MoPd$_{2}$ (I4/mmm), neutral palladium-site vacancy (V$_{Pd}$), 27-site supercell, μ_Pd at the Pd-rich limit by r2SCAN meta-GGA => defect formation enthalpy ΔH$_{f}$ 2.12 eV